DFT results

optB86b-vdW predicts that NiV (space group P4/mmm) has a min. optical phonon freq. at Γ (imag. as negative) of 199.7 cm⁻¹.